Simulation summary

Calculations on an ultrathin sheet of Se2Ti with r2SCAN meta-GGA (remark: doubtful) yield a work function of 5.44 eV.
Calculations on A15 CoV3 with TPSS (remark: doubtful: it includes the strain energy of another functional's geometry) yield a formation energy of -0.19 eV/atom.
Calculations on WO3 in P-421m with GGA-PBE yield a lattice constant a of 7.650 Å, a lattice constant c of 3.923 Å, a density of 6.707 g/cm³, a mean distance to the nearest neighbour of 1.810 Å, a shortest distance from W to its first shell of neighbours of 1.788 Å and a longest distance from W to its first shell of neighbours of 2.144 Å. In the lab, WO3 (monoclinic, P21/c) shows a density of 7.2 g/cm³.
Calculations on Ti2MnFe in P4/mmm (+2.25% biaxial strain in the (001) plane, other dimensions held) with PBE+D2 yield a theoretical band gap of 0.00 eV.
Calculations on cubic NaOsS6Sr2 in No. 225 (pressure: 1.5 GPa) with GGA-PBEsol yield a density of states within about 0.2 eV of the Fermi level of 0.836 states/eV per atom.
With GGA-PBEsol, we obtain for ScGa2AlSe6 in R3 an elastic constant C13 of 49.12 GPa, an elastic constant C33 of 114.9 GPa, an elastic constant C44 of 18.33 GPa, a Poisson's ratio (Hill average) of 0.373, a longitudinal speed of sound in a polycrystal of 4.380 km/s and a transverse speed of sound in a polycrystal of 1.971 km/s.
Calculations on Ruddlesden-Popper Sr2ZrO4 in I4/mmm (-0.8% uniaxial strain along [001]) with GGA-PBEsol yield a lattice constant a of 4.110 Å, a lattice constant c of 12.54 Å, a density of 5.183 g/cm³, a mean distance to the nearest neighbour of 2.148 Å, a shortest distance from Sr to its first shell of neighbours of 2.348 Å and a longest distance from Sr to its first shell of neighbours of 2.348 Å.
With GW (G0W0 from PBE), we obtain for cubic AlSb a theoretical band gap of 1.76 eV. When it is measured, the band gap is 1.58 eV (zincblende, 300 K).
Calculations on trigonal ordered CdS0.5Se0.5 in No. 156 ((11-20)-plane biaxial strain: +3%, cell clamped out of plane) with MACE-MPA-0 (machine-learned potential) yield a lowest optical phonon at the zone centre (negative if imaginary) of 41.37 cm⁻¹.
With SevenNet-l3i5 (machine-learned potential), we obtain for hexagonal ordered Ta0.5Nb0.5C in No. 187 (+0.8% (0001) biaxial strain) a lowest optical phonon at the zone centre (negative if imaginary) of 143.0 cm⁻¹.
Calculations on rhombohedral N6NbTa5 in No. 146 with GGA-PBE yield a formation energy of -0.96 eV/atom.
With GGA-PBE, we obtain for Hf2SiC3 in Cm (on the lattice of Ge2SiC3) a density of states within about 0.2 eV of the Fermi level of 0.549 states/eV per atom.